Simulation summary

palladium silicide (PdSi2) (space group C2/m)
functional: PBEsol
calculated band gap: 0.00 eV

V2Pt2S6TeSe (space group P1)
functional: HSE06+D3(BJ)
largest spin moment on one atom: 1.197 μB